Calculations on monoclinic SrCaSi₂F₁₂ (P2, No. 3) with HSE06 yield a calculated band gap of 9.93 eV.
With r²SCANh, we obtain for rhombohedral Mg₂ZnO₃ (R3m, No. 160) a calculated band gap of 3.51 eV.